Calculated properties

Fe₈CN in Fm3̄m; MACE-MPA-0 (machine-learned potential); formation energy: 0.02 eV per atom
Ta3Li in Pm-3n; DFT-PBEsol; formation energy: 0.46 eV per atom
TaTiN₂ in P4/mmm; DFT-PBE; formation energy: -1.34 eV per atom
In2GaSb2As in P3m1; PBE+D3(BJ); formation energy: -0.07 eV per atom
NbBiSr₂O₆ in Pmm2; DFT-PBEsol; formation energy: -2.46 eV per atom
ZnMgO₂ in R3m; DFT (LDA); formation energy: -2.30 eV per atom
Zr₃HfO₈ in R3̄m; DFT-r2SCAN (remark: doubtful: it includes the strain energy of another functional's geometry); formation energy: -3.70 eV per atom
TaFe6In6 in P6/mmm; DFT-PBE; formation energy: 0.19 eV per atom